First-principles data

- Rh in Fm-3m, cleavage through a sheet of interstitial O in the (111) plane, 4.0 O per nm² or 1 per 4 primitive cells of the plane, neutral cell, cut between atomic planes 2.19 Å apart: r2SCAN (remark: not checked against measurements; r2SCAN probably overstates the clean faces' magnetism) segregation energy per O atom from the bulk to the relaxed fracture surface (negative for an embrittler) -3.20 eV, relative change in relaxed cleavage energy compared with the pristine crystal -45.1 %, energy per unit cross-sectional area to cleave into two relaxed surfaces 2.49 J/m2
- Co in P6_3/mmc, cleavage through a sheet of interstitial O in the (0001) plane, 4.78 O per nm² or 1 per 4 primitive cells of the plane, neutral cell, cut between atomic planes 1.98 Å apart: r2SCAN+rVV10 on rescaled PBEsol geometries (remark: not checked against measurements) segregation energy per O atom from the bulk to the relaxed fracture surface (negative for an embrittler) -2.61 eV, relative change in relaxed cleavage energy compared with the pristine crystal -39.1 %, energy per unit cross-sectional area to cleave into two relaxed surfaces 3.09 J/m2